Computed values

copper germanium telluride [Imm2, #44], biaxial ε∥ = -1%, (010) plane
functional: r²SCAN
volume: 26.5 Å³ per atom

Hg3Zn2Se2Te3 [R3m, #160]
functional: GGA-PBEsol
lowest optical phonon at the zone centre (negative if imaginary): 16.37 cm⁻¹